| Compound | System | Theory | Remark | Impurity segregation energy from substitutional solution in bulk rhodium, energetically most favourable site (negative if bound) [eV] |
|---|---|---|---|---|
| niobium at the Σ5 (210)[001] symmetric tilt grain boundary in fcc rhodium | one solute atom per 0.81 nm² | DFT-PBEsol | the same calculation in r2SCAN missed its lab check | -0.17 |